DFT results

Crystal & System & Theory & Remark & Lowest segregation energy relative to the same kind of site in bulk CoSi2 (negative if bound) [eV] \\
\hline
Al substituting for Co at the Σ3 (112)[1-10] symmetric tilt grain boundary in fluorite CoSi2 & 0.96 solute atoms per nm² & GGA-PBEsol & not checked against measurements & -0.63 \\